Simulation summary

Ni5Co3 (space group Cmmm, orthorhombic) was studied in PET-OMat-S (machine-learned potential), where its bulk modulus equals 190 GPa.

Within HSE06, GaCdNi4Ti2 (space group P4/mmm, tetragonal) is found to have a density of states within about 0.4 eV of the Fermi level of 0.560 states/eV per atom.

The (010) surface of Ga2Ca3Ge2 (space group Immm, orthorhombic) (d_slab = 8.9 Å) was studied in HSE06, where its calculated band gap equals 0.00 eV.

Within HSE06, the (0001) surface of Cu3Au2 (space group R-3m, rhombohedral) (d_slab = 7.1 Å) (remark: doubtful) is found to have a work function of 4.59 eV.

disodium cyanamide (space group C2/m, monoclinic) was studied in r2SCAN, where its volume equals 12.8 Å³ per atom.

Mg2CdZnSe4 (space group I-42m) was studied in r2SCAN, where its volume equals 25.9 Å³ per atom.

In3Se4 (space group R-3m, rhombohedral) was studied in PBEsol+D3(BJ) (remark: doubtful: it includes the strain energy of another functional's geometry), where its formation energy equals -0.48 eV per atom.

Within optPBE-vdW, the (010) surface of Mg3PtPd (space group Cmcm) (15.9 Å film) is found to have a work function of 3.00 eV.